Calculated properties

1. TaAg [P4/nmm], on the lattice of TaPd: r2SCAN+SOC density of states within about 0.2 eV of the Fermi level 0.842 states/eV per atom
2. MnPt2Al [Cmmm], +2% biaxial strain in the (010) plane: HSE06 (remark: not the ground state) density of states within about 0.2 eV of the Fermi level 0.214 states/eV per atom, spin polarisation near the Fermi level 12.98 %, largest spin moment on one atom 4.329 μB
3. WMoP2Sb2 [Cm], +2.4% biaxial strain in the (001) plane: PBEsol density of states within about 0.2 eV of the Fermi level 0.255 states/eV per atom, energy relative to the unstrained cell 17.15 meV/atom, mean in-plane stress, positive in tension 6.409 GPa
4. AgCu7 [P-6m2], at 12 GPa: r2SCAN density of states within about 0.2 eV of the Fermi level 0.292 states/eV per atom
5. hexagonal close-packed Al, +0.8% uniaxial strain along [0001]: r2SCAN+D3(BJ) density of states within about 0.2 eV of the Fermi level 0.384 states/eV per atom, mean Fermi velocity 15.06 10⁵ m/s
6. Cr2NiPt5 [I4/mmm]: HSE06 density of states within about 0.2 eV of the Fermi level 0.499 states/eV per atom, spin polarisation near the Fermi level 37.85 %, largest spin moment on one atom 3.448 μB
7. MnB4 [Pnnm], +2% biaxial strain in the (100) plane: r2SCAN density of states within about 0.2 eV of the Fermi level 0.111 states/eV per atom, spin polarisation near the Fermi level 0.99 %, largest spin moment on one atom 0.790 μB
8. Hf6CrSn2 [P-62m], +3.6% biaxial strain in the (10-10) plane: r2SCAN+rVV10 density of states within about 0.2 eV of the Fermi level 0.706 states/eV per atom, energy relative to the unstrained cell 18.26 meV/atom, mean in-plane stress, positive in tension 4.836 GPa
9. Ta2VWN4 [P3m1]: MVS density of states within about 0.2 eV of the Fermi level 0.238 states/eV per atom
10. Co4GeSi [P4/mmm], on the lattice of Pt4GeSi: r2SCAN density of states within about 0.2 eV of the Fermi level 0.605 states/eV per atom, largest spin moment on one atom 1.499 μB
11. Co3Cu [P-6m2], -1.6% biaxial strain in the (0001) plane: LDA density of states within about 0.2 eV of the Fermi level 1.014 states/eV per atom, mean Fermi velocity 2.747 10⁵ m/s, spin polarisation near the Fermi level -58.91 %, largest spin moment on one atom 1.540 μB
12. B4P3Bi [Amm2]: revTPSS density of states within about 0.2 eV of the Fermi level 0.039 states/eV per atom
13. BaLi4P2 [Cmmm]: LDA density of states within about 0.2 eV of the Fermi level 0.226 states/eV per atom
14. Sn2ZrS4Te2 [P-3m1], at 4 GPa: rev-vdW-DF2 density of states within about 0.2 eV of the Fermi level 0.394 states/eV per atom
15. Pb6SiGeO2 [P4/mmm]: HSE06 (remark: doubtful) density of states within about 0.2 eV of the Fermi level 0.155 states/eV per atom
16. FeCo5Ga2 [I4/mmm]: WC density of states within about 0.2 eV of the Fermi level 0.926 states/eV per atom, spin polarisation near the Fermi level -57.40 %, largest spin moment on one atom 2.689 μB
17. Sr2CdGeN [P21/m], -2% biaxial strain in the (001) plane: LDA density of states within about 0.2 eV of the Fermi level 0.434 states/eV per atom
18. Mn2CdGa [P4/mmm]: LDA density of states within about 0.2 eV of the Fermi level 0.552 states/eV per atom, mean Fermi velocity 3.481 10⁵ m/s, spin polarisation near the Fermi level -35.96 %, largest spin moment on one atom 2.522 μB, magnetocrystalline anisotropy (positive for an easy axis) 0.238 meV/atom, magnetocrystalline anisotropy per volume (positive for an easy axis) 2.771 MJ/m³
19. La2Cu2AlInGa4 [Pmm2], on the lattice of La2Au2AlInGa4: r2SCAN+rVV10+SOC density of states within about 0.2 eV of the Fermi level 0.285 states/eV per atom
20. MgHg2ZnTe4 [R3m]: optPBE-vdW density of states within about 0.2 eV of the Fermi level 0.486 states/eV per atom
21. LaIrAs [I41md], -4.5% uniaxial strain along [100]: PBEsol (remark: doubtful: the average over energy may be far from the value at the Fermi level itself, and can even change the other way) density of states within about 0.2 eV of the Fermi level 0.541 states/eV per atom
22. Co3Ga [Pm-3m]: WC density of states within about 0.2 eV of the Fermi level 1.611 states/eV per atom, mean Fermi velocity 1.496 10⁵ m/s, spin polarisation near the Fermi level -82.14 %, largest spin moment on one atom 1.331 μB, magnetocrystalline anisotropy (positive for an easy axis) 0.000 meV/atom, magnetocrystalline anisotropy per volume (positive for an easy axis) 0.000 MJ/m³
23. LaMn2GeSi [I4mm], +1.5% biaxial strain in the (001) plane, other dimensions held: MS-PBEl density of states within about 0.2 eV of the Fermi level 0.725 states/eV per atom, spin polarisation near the Fermi level -32.29 %, largest spin moment on one atom 3.524 μB
24. Pt4Au3 [R3]: PBEsol density of states within about 0.2 eV of the Fermi level 0.916 states/eV per atom
25. Sr5LaN4 [C2/m]: vdW-DF-cx (remark: doubtful: the average over energy may be far from the value at the Fermi level itself, and can even change the other way) density of states within about 0.2 eV of the Fermi level 0.295 states/eV per atom
26. EuZnSbF [P4/nmm], +0.75% shear strain between [001] and [100]: PBEsol density of states within about 0.2 eV of the Fermi level 2.169 states/eV per atom, spin polarisation near the Fermi level 98.71 %, largest spin moment on one atom 6.614 μB, energy relative to the unstrained cell 0.064 meV/atom, shear stress 0.147 GPa
27. W2VS5Te [P3m1]: rVV10 density of states within about 0.2 eV of the Fermi level 0.230 states/eV per atom, spin polarisation near the Fermi level -65.15 %, largest spin moment on one atom 0.755 μB
28. TiFeO3 [Pm-3m]: v2-sregTM (remark: doubtful) density of states within about 0.2 eV of the Fermi level 0.650 states/eV per atom, spin polarisation near the Fermi level -77.07 %, largest spin moment on one atom 1.303 μB; vs observed: TiFeO3 (ilmenite, R-3): ordered moment = 4 μB (for Fe)
29. Au4Ga3Bi3 [P3m1], +0.5% biaxial strain in the (0001) plane: LDA density of states within about 0.2 eV of the Fermi level 0.409 states/eV per atom
30. Co2Al [P63/mmc], on the lattice of Pd2Al: PBEsol+SOC density of states within about 0.2 eV of the Fermi level 2.108 states/eV per atom, largest spin moment on one atom 1.593 μB, largest orbital moment on one atom, in size 0.161 μB
31. Cd4Co [Ibam]: r2SCAN density of states within about 0.2 eV of the Fermi level 0.529 states/eV per atom, spin polarisation near the Fermi level -44.18 %, largest spin moment on one atom 1.644 μB
32. Sn3S5Te [P3m1]: r2SCAN+rVV10 density of states within about 0.2 eV of the Fermi level 0.166 states/eV per atom